DFT results

CrNiO8P2 [P2_1/m] by r2SCAN+U shifted to the HSE06 gap -> refractive index at 589 nm in a direction 6° from the a axis 2.04, real part of the refractive index for E ∥ b at 589 nm 1.97, refractive index at 589 nm for light polarized nearly perpendicular to the ab plane 3.72
Pt2Sn2TaY [Pmn2_1] by r2SCAN shifted to the HSE06 gap -> refractive index along the a axis at 589 nm 5.45, real part of the refractive index for E ∥ b at 589 nm 5.75, refractive index along the c axis at 589 nm 5.83
AlCdGaS3Te [P1] by r2SCAN+rVV10 shifted to the HSE06 gap -> refractive index (589 nm, 26° from c) 2.52, refractive index at 589 nm in a direction 13° from the a axis 2.53, index of refraction at 589 nm along a principal axis tilted 24° from b 2.58
Sr2InMoO6 [P21/c] by r2SCAN+U shifted to the HSE06 gap -> refractive index at 589 nm nearly parallel to a* 2.34, real part of the refractive index for E ∥ b at 589 nm 2.35, refractive index (589 nm, 5° from c) 2.37
Cl3FeNa [P2_1/m] by r2SCAN+U+rVV10 shifted to the HSE06 gap -> refractive index (589 nm, 34° from c) 1.75, real part of the refractive index for E ∥ b at 589 nm 1.79, refractive index at 589 nm in a direction 47° from the a axis 1.82
LiAuF2 [R-3m] by r2SCAN shifted to the HSE06 gap with spin–orbit coupling -> refractive index perpendicular to the c axis at 589 nm 2.82, refractive index along the c axis at 589 nm 1.95
NiMoO4 [P21/c] by r2SCAN+U shifted to the HSE06 gap -> refractive index at 589 nm in a direction 22° from the a axis 2.15, real part of the refractive index for E ∥ b at 589 nm 2.19, refractive index (589 nm, 55° from c) 2.21
Ge2Na4PbSe6 [C2] by r2SCAN+rVV10 shifted to the HSE06 gap -> refractive index at 589 nm for light polarized nearly perpendicular to the ab plane 2.73, real part of the refractive index for E ∥ b at 589 nm 2.79, refractive index at 589 nm in a direction 4° from the a axis 2.79